calcium iron silver silicide (CaFeAgSi₂) (I4̄m2) by PET-OMat-S (machine-learned potential) (remark: not the ground state) → mean atomic volume 18 Å3/atom
intermetallic PtCu₃ (Pm3̄m), -2% equibiaxial strain in (110) by DFT-HSE06 → mean atomic volume 13 Å3/atom